Simulation summary

We ran r2SCAN on the As_Ga-Te_As associate in zinc-blende gallium arsenide (#216) (defect charge of +1) (remark: such values missed their lab check; one k-point can split like atoms by about 0.3 eV) and found that its As 3d XPS binding energy shift from the pristine host (initial-state approximation, one atom 1.7 Å away from the defect center) is 1.26 eV, its As 3d ΔBE (initial state, defective minus perfect crystal, 3-atom average at 2.7 Å from the defect center) is 0.59 eV, its As 3d ΔBE (initial state, defective minus perfect crystal, 2-atom average at 4.6 Å from the defect center) is 0.23 eV and its As 3d ΔBE (initial state, defective minus perfect crystal, 3-atom average at 5.0 Å from the defect center) is 0.19 eV.